| Compound | Symmetry | Case | measured | Functional | Remark | Result |
|---|---|---|---|---|---|---|
| reaction Ru(chd)(CO)3* → Ru(cyclo[CH2CHCHCHCHCH])(CO)3* + H* on Ru(0001) precovered with 10.1 H per nm² | - | 1.59 nm² cell, chd: 1,3-cyclohexadiene | - | RPBE//rev-vdW-DF2 | the search may have missed a lower arrangement of the layer | reaction barrier measured from the adsorbed reactant 1.19 eV; transition-state energy referenced to the vapour-phase reactant 0.70 eV; change in apparent activation energy relative to the clean surface, both measured from the gas phase 0.97 eV |
| pristine (100) surface of TiN | - | reaction WF6 → WF5* + F* at a full inhibitor layer of bis(dimethylamino)dimethylsilane (bound by SiMe2(NMe2)2 → SiC4H12N* + C2H6N*; 1.1 per nm²), at a gas pressure of 10 Pa, in a 1.78 nm² simulation cell | - | transition-state theory on r2SCAN+rVV10 | not checked against measurements; with estimated vibrations | Arrhenius E_a of the reaction from the adsorbed state at 400 °C 0.73 eV; log10 of the frequency factor for reaction of the adsorbed molecule in s⁻¹ at 400 °C 13.3; log10(k/s⁻¹) from the adsorbed state at 400 °C 7.8; log10(k_rev/s⁻¹) at 400 °C -1.9; log10 of the reaction probability at 400 °C 0.0 |
| B2 LiTl | - | crystal structure from r2SCAN | - | r2SCAN + Boltzmann transport with a constant mean free path | this method missed its lab check; the bands' parts of the mean Hall coefficient nearly cancel, so unequal scattering could change even its sign | low-field ordinary Hall constant at 295 K (positive if hole-like) -0.111 ×10⁻¹⁰ m³/C |
| triclinic MoCl5 | P-1, No. 2 | - | MoCl5 (C2/m): formation enthalpy -126.6 kcal/mol, or -0.915 eV/atom (298 K) | RPBE//rev-vdW-DF2 | not checked against measurements; has imaginary modes; open d shells are described poorly without a U | formation energy from the elements -0.74 eV/atom |
| monoclinic InGaZnO4 | P2/m, No. 10 | indium vacancy (V_In), Ga and Zn ordered in rows, charge -1, spin 1, on the In site with 6 O at a mean 2.19 Å, about C2h symmetry, nucleus: O with 1 Zn at 2.02 Å and 2 In at 2.23 Å, with the most spin, mean of 2 alike | - | HSE06 hybrid DFT | this charge is never the stable one | ¹⁷O HFC principal value A_ii (lowest in magnitude) 41.0 MHz; ¹⁷O principal hyperfine coupling constant (middle by magnitude) 41.5 MHz; oxygen-17 hyperfine interaction tensor eigenvalue farthest from zero -158 MHz; A_iso^core(¹⁷O) 57.2 MHz |
| the gas-phase abstraction MoO2Br2 + SiH3 → MoO2Br + SiH3Br | - | - | - | CCSD(T)//ωB97X-D3(BJ) | the same calculation in ωB97M-V missed its lab check on transition metals' reaction enthalpies | enthalpy change of the reaction at 298 K -34.0 kJ/mol |
| reaction N(CH3)2* + HI* → HN(CH3)2* + I* on Mo(110) | - | - | - | optB88-vdW//rev-vdW-DF2 | not checked against measurements | ΔE of reaction with adsorbates at infinite separation -1.72 eV |
| amorphous Al2O3 with 7.2 OH per nm² | - | reaction FC6H4NH2 → C6H5FN* + H* (by N-H scission), 1.11 nm² cell, gas at 10 Pa | - | transition-state theory on HSE06-D3(BJ)//r2SCAN+rVV10 | r2SCAN+rVV10 missed its lab check on sticking probabilities; one patch of a glass that a learned potential made; the product can fall back, so it assumes a further step that takes 1 s; the slab has a lower form; with estimated vibrations | lg(r_net / s⁻¹) per site, competing pathways excluded, T = 150 °C -11.4; lg(r_net / s⁻¹) per site, competing pathways excluded, T = 250 °C -10.4; lg(r_net / s⁻¹) per site, competing pathways excluded, T = 350 °C -11.1; lg(r_net / s⁻¹) per site, competing pathways excluded, T = 450 °C -11.6 |
| Mo monomer on Co(0001) with a quarter of the first-layer atoms replaced by Ir | - | - | - | RPBE | the same calculation in r2SCAN+rVV10 missed its lab check on metal adatoms; functionals disagree on its spin; the added element's arrangement is assumed | energy of adsorption from the free atom (negative for stable adsorption) -3.604 eV |
| gas-phase dissociative ionization e⁻ + W(OMe) → W + OCH3⁺ (rearranged) + 2 e⁻ | - | - | - | B2GP-PLYP-D3(BJ)//ωB97X-D3(BJ) | not checked against measurements; includes a large, rough spin-orbit shift; a ground state's spin is unsure | thermodynamic threshold energy at 0 K 11.41 eV |
| amorphous oxide with a metal composition of In:Ga:Zn = 4:2:3 | - | O atom (neighbours In at 2.05 Å (which has 5 O), In at 2.06 Å (5 O), In at 2.14 Å (5 O); 2.54 Å from the defect) at an O vacancy holding one H (charge -1; as H on metal; the missing O was bonded to 3 In and 1 Zn; nearest metals In at 1.9 Å, In at 2.2 Å, In at 2.2 Å, In at 2.4 Å and Zn at 2.9 Å) | - | HSE06 ΔSCF on r2SCAN geometries | not checked against measurements; a learned potential made the glass; it may ionize in a larger cell; metals trap two of the electrons, and in HSE06 such forms are almost never as stable as charge +1; without the cell's charged background, about 0.2 eV higher per unit of positive charge | O 1s BE shift vs. mean O BE of the defect-free film -1.75 eV |
| the gas-phase dissociation ZrCl2(NMe2)2 → ZrCl(NMe2)2 + Cl | - | - | - | PBE0-D3(BJ)//ωB97X-D3(BJ) | not checked against measurements | bond cleavage energy at 0 K 5.15 eV |
| wurtzite Zn0.67Mg0.33O doped with 8.33% Be on the cation sites | - | relaxed lattice parameters and positions (zero stress), one Zn28Mg16Be4O48 SQS, no configurational averaging | - | r2SCAN+rVV10 | - | calculated density 4.657 g/cm³; ω_eff,⊥ of the polar phonons (⊥ c) 450 cm^-1; effective polar phonon frequency along the c axis 422 cm^-1 |
| aq. reaction producing SiF3(OH) + Si(OH)4 from H2O + Si(OH)3(OSiF3) | - | undissociated species, c = 1 mol/L, pure H2O as implicit solvent only | - | ωB97M-V/SMD//B3LYP-D4 | checked against only a few measurements | ΔG of reaction (25 °C) -0.7 kJ/mol; E_el(products) − E_el(reactants) 16.5 kJ/mol |
| thermal ALD of Rh on Rh(111) using CpRh(COD) and H2 | - | doses: 10 Pa for 2 s then 100 Pa for 10 s, with 5 s purges, cod: 1,5-cyclooctadiene | - | a mean-field microkinetic model on optB88-vdW//rev-vdW-DF2 (worse than guessing on published processes) | this model missed its lab check; the model has no sink for the precursor's carbon, so any that stays limits growth; self-limited growth | net growth per cycle (GPC) of Rh at 400 °C 1.4 atoms/nm² |
| P21/c-phase HfO2 doped with molybdenum (12.5% of cation sites), charge-balanced by cation vacancies (6.25% of cation sites) | - | relaxed lattice parameters and positions (zero stress), one Hf26Mo4O64 SQS, no configurational averaging | - | DFT (PBEsol) | not checked against measurements | mean optical dielectric constant 5.30 |
| monoclinic HfO2 | P21/c, No. 14 | boron interstitial (B_i), charge -2, spin 1/2, about C1 symmetry, nucleus: O with 4 Hf at 2.12 to 2.27 Å, 2.64 Å from the atom with the most spin | - | PBEsol on HSE06 geometries | this charge is never the stable one | ¹⁷O isotropic hyperfine coupling constant -33.7 MHz; anisotropic ¹⁷O hyperfine coupling constant b (A∥ = a + 2b) -8.90 MHz; quadrupolar coupling constant χ of oxygen-17 0.85 MHz; net unpaired spin inside the atomic Voronoi polyhedron 0.070 electrons |
| amorphous In-Ga-Zn oxide (In:Ga:Zn = 1:1:4) | - | O atom (bonded to 2 In and 2 Zn at 2.08 to 2.18 Å), defect-free, quenched sample 2 | - | LAK on r2SCAN geometries | such values missed their lab check; a learned potential made the glass; the sign means little, as η is near 1 | ¹⁷O quadrupole coupling C_Q (eQV_zz/h) 1.98 MHz |
| 5-fold site on the ScF3(100) surface | - | reaction Sc* + 3 F* + HNMe2(g) → Sc vacancy + ScF2(NMe2)(g) + HF(g) at a top Sc atom (originally bonded to 5 F), 1.62 nm² surface cell | - | HSE06-D3(BJ)//r2SCAN+rVV10 | r2SCAN+rVV10 missed its lab check on which materials etch; the vacancy's form may be peculiar to r2SCAN+rVV10 | overall reaction energy per atom removed 7.00 eV |
| amorphous gallium-zinc oxide (1:5 Ga:Zn) | - | Zn atom (bonded to 4 O; 2.44 Å from the defect) at interstitial H (charge +1; as a hydroxyl; nearest metals Zn at 2.4 Å, Zn at 2.5 Å, Zn at 2.5 Å, Zn at 2.6 Å and Zn at 2.6 Å) | - | r2SCAN meta-GGA | such values missed their lab check; a learned potential made the glass | ⁶⁷Zn C_Q -18.2 MHz; asymmetry parameter η of the electric field gradient tensor 0.35 |
| interstitial O2 molecule in 4:1:1 amorphous In-Ga-Zn oxide (ratio In:Ga:Zn) | - | next to a cavity, relaxed structure at charge 0: triplet-state O2, first O not metal-bound, second O bound to In at 2.59 Å, E_F = E_C, O2 gas reference | - | HSE06 hybrid DFT | a learned potential made the glass; not checked against measurements, and a related check on crystals missed; without dispersion; one site in one model | E_form, charge state 0 0.91 eV; E_form, charge state -1 0.16 eV; E_form, charge state -2 0.04 eV |
| hexagonal Ti5Si3 | P63/mcm, No. 193 | stoichiometric composition | - | RPBE + transition-state theory with r2SCAN vibrations | the same calculation in r2SCAN missed its lab check on diffusion in compounds; a lower path may exist | E_a of Si net-transport diffusivity (not tracer) at 300 °C, ⊥ c 5.80 eV; log10 D of Si (D in cm²/s, net transport, not tracer) at 100 °C, perpendicular to the c axis -76.1; log10 D of Si (D in cm²/s, net transport, not tracer) at 300 °C, perpendicular to the c axis -48.8; log10 D of Si (D in cm²/s, net transport, not tracer) at 400 °C, perpendicular to the c axis -41.2 |
| orthorhombic Y3Os8B6 | Fmmm, No. 69 | crystal structure from r²SCAN, cell edges a, b, c in order of increasing length | - | PBEsol + Boltzmann transport with a constant mean free path | the same calculation in r2SCAN missed its lab check | 295 K ordinary Hall coeff. (low field, B along a, − for electrons, + for holes) 3.62 ×10⁻¹⁰ m³/C; ordinary Hall coefficient R_0 at 295 K in a weak field parallel to b (negative for electron-like carriers) 5.25 ×10⁻¹⁰ m³/C; ordinary weak-field Hall coefficient at 295 K with the field along the c axis (negative for electron-like carriers) -1.38 ×10⁻¹⁰ m³/C; ordinary R_H at 295 K (low-field limit, directional average, negative if electron-like) 2.50 ×10⁻¹⁰ m³/C |
| dissociation of adsorbed SiHI into SiI* and H* on Si-terminated t-MoSi2(112) (tetragonal) | - | - | - | RPBE//rev-vdW-DF2 | not checked against measurements; the surface itself rearranges | ΔE of reaction with adsorbates at infinite separation -0.25 eV |